In2Al2PSb3 (space group Pmm2) was studied in HSE06, where its computed band gap equals 1.02 eV.
Within HSE06, Al2CuNi (space group R3m) is found to have a computed band gap of 0.00 eV.
Within HSE06, Ca3BaTe4 (space group Pm-3m) is found to have a computed band gap of 2.33 eV.
Sc2SiGeSe6 (space group R3) was studied in PBE0, where its computed band gap equals 2.65 eV.
Within rev-vdW-DF2, HfGeS2 (space group R-3m) is found to have a computed band gap of 0.00 eV.
Within HSE06+D3(BJ), TeSe3O8 (space group Ama2) (ε = -3% along [010], all other strain components zero) is found to have a computed band gap of 4.60 eV.
Within HSE06, Cd2Zn3Se5 (space group R3m) is found to have a computed band gap of 1.75 eV.
Within HSEsol, GaMg2Zr (space group I4/mmm) is found to have a computed band gap of 0.00 eV.
SnCuRhTi (space group F-43m) was studied in r2SCAN (remark: doubtful: the gap is so narrow that the bands may be crossed or inverted), where its computed band gap equals 0.04 eV.
AlN (space group Fm-3m) (-1.5% biaxial strain in the (111) plane, other dimensions held) was studied in HSE06, where its computed band gap equals 6.29 eV. As measured, unstrained AlN (phase not stated) has a band gap of 6.2 eV (298 K, second group's measurement, ±0.1 eV, optical absorption).
Within HSE06, B4N2PAs (space group P3m1) is found to have a computed band gap of 0.70 eV.
Within HSE06+D3(BJ), PtSeSO8 (space group Cm) (biaxial ε_∥ = -1.6%, (010) plane) is found to have a computed band gap of 3.64 eV.
CaF2-type Al2Pt (ε = -3.6% along [001], all other strain components zero) was studied in PBEsol, where its computed band gap equals 0.00 eV. Measurements on unstrained Al2Pt (Fm-3m) find a band gap of 0 eV (a metal, no gap).
SrCs2F4 (space group I4/mmm) was studied in HSE06, where its computed band gap equals 7.60 eV.
WVS2Se2 (space group Cm) was studied in HSE06, where its computed band gap equals 0.00 eV.
Within HSE06, Y6P3TeS2 (space group C2/m) ([100]–[010] shear strain: +1.12%) is found to have a computed band gap of 0.00 eV.
Zn2CdMgSeS3 (space group Cm) was studied in HSE06, where its computed band gap equals 2.89 eV.
MgCdSSe (space group Pmm2) (at 0.5 GPa) was studied in GLLB-SC, where its computed band gap equals 3.18 eV.
CuAl3Co6W2 (space group I4mm) was studied in HSE12s, where its computed band gap equals 0.00 eV.
Within r2SCAN, BiAcRb2S4 (space group P2/m) (at a pressure of 6 GPa) is found to have a computed band gap of 2.34 eV.
Within GW (G0W0@r2SCAN), Ge2STe (space group R-3m) is found to have a computed band gap of 0.26 eV.
ScBiO3 (space group Cc) (+3% biaxial strain in the (100) plane) was studied in r2SCAN, where its computed band gap equals 3.41 eV.
Within HISS, CdMg3S2Te2 (space group Pm) (+1.5% biaxial strain in the (001) plane) is found to have a computed band gap of 2.26 eV.
MnBaSO (space group P21/m) was studied in N12-SX, where its computed band gap equals 2.75 eV.
Within PBEsol+D3(BJ), Mg2CaP2 (space group P-3m1) (ε_[0001] = -2.4%, uniaxial) is found to have a computed band gap of 0.99 eV.
CaGe2O5 (space group P-1) (biaxial ε_∥ = +1%, (100) plane) was studied in HSE06, where its computed band gap equals 4.43 eV.
Within TPSSh, InCuSTe (space group I212121) is found to have a computed band gap of 0.54 eV.
Within GW (G0W0@PBE), Be3HgS2Se2 (space group Pmm2) (biaxial ε_∥ = +0.8%, (001) plane) is found to have a computed band gap of 2.48 eV.
anti-CdCl2-type Y2C was studied in optB88-vdW, where its computed band gap equals 0.00 eV. As measured, Y2C (R-3m) has a band gap of 0 eV (metallic, no gap).
Within HSE06, AuCuRb2C4 (space group Pmmm) (at a pressure of 0.5 GPa) is found to have a computed band gap of 3.01 eV.
CuScSe2 (space group P-421m) (in the unit cell of ScCuS2) was studied in RS-DDH, where its computed band gap equals 1.35 eV.
Within r2SCAN, Mn3Ge (space group I4/mmm) (biaxial ε_∥ = +0.5%, (100) plane) (remark: not the ground state) is found to have a computed band gap of 0.00 eV. In experiments on unstrained Mn3Ge (phase not stated), the band gap is 0 eV (a metal, no gap).